Computed values

Q: What does HSE06 give for monoclinic Bi<sub>4</sub>CaSrLi<sub>8</sub> in P2/m, no. 10 (remark: doubtful: it includes the strain energy of another functional's geometry)?
A: The energy of mixing from Li4SrBi2 and Li4CaBi2 in the R-3m structure is 3.223 meV/atom.